Computed values

[r²SCAN] Al3NP2 (P3m1): unit cell dimension a = 3.636 Å, length of lattice vector c = 17.65 Å
[r2SCAN+rVV10] NbLaNaKO5 (P4/nmm): theoretical VBM–CBM gap = 3.99 eV
[TASK] HgLi2Br4 (I-42m), neutral lithium on the mercury site (LiHg), 35-atom cell: theoretical max. energy gap near EF = 3.627 eV, theoretical energy gap between occupied and unoccupied states = 0.000 eV
[HSE06] Mg4Ag5Zn (P4/mmm), (110) surface, 6.9 Å film: N(E) within ~0.2 eV of EF = 0.301 states/eV per atom
[SOGGA] Sn4Ga2In5 (C2/m), neutral tin vacancy (VSn) (8-fold site), 33-atom cell: N(E) within ~0.4 eV of EF = 0.482 states/eV per atom
[v2-sregTM] ScYMg(100) (P4/nmm), 5.0 Å film: N(E) within ~0.2 eV of EF = 1.734 states/eV per atom
[HSE06] YPdBC, (100) film, about 9 Å thick (on the ordered crystal's own axes), with Rh for the outermost Pd: theoretical VBM–CBM gap = 0.00 eV
[mBEEF] NiMn3 (P63/mmc) (remark: doubtful: it includes the strain energy of another functional's geometry): enthalpy of formation = 0.31 eV atom⁻¹
[optB86b-vdW] Ru2SiGe (P21) (remark: doubtful: it includes the strain energy of another functional's geometry): ΔE_mix vs. P213 RuSi and P213 RuGe = 15.28 meV atom⁻¹
[HSEsol] Al3Pd2RhHf3(10-10) (P-62m), 6.2 Å film (remark: doubtful: it includes the strain energy of another functional's geometry): surface formation energy = 2.29 J/m^2
[HSE06] Ga2Al3Zn3 (R-3m) (remark: doubtful: it relaxed to a cell whose proportions differ from the given one's by over 8%): B0 = 73 GPa
[PBEsol] K2YSbTe4 (P2/m), neutral Sb-on-Y antisite, 32-atom cell: theoretical max. energy gap near EF = 1.252 eV, theoretical energy gap between occupied and unoccupied states = 1.252 eV
[HISS+SOC] YSeF(10-10) (P63/mmc), 10.5 Å film: theoretical VBM–CBM gap = 3.32 eV
[r²SCAN] Pt3S2Se2Te2 (P3m1), neutral tellurium on the platinum site (TePt) (next to 3 S and 3 Se), 36-atom cell: N(E) within ~0.4 eV of EF = 0.281 states/eV per atom
[HISS] Nb5Ta4Hf(101) (P4/mmm), 9.7 Å film: N(E) within ~0.2 eV of EF = 0.805 states/eV per atom
[HSE06] MoPd6Zn (P4/mmm), neutral Zn-on-Pd antisite (next to 4 Mo and 8 Pd), 32-atom cell, from the pure elements (remark: doubtful: it includes the strain energy of another functional's geometry): defect formation energy = -0.15 eV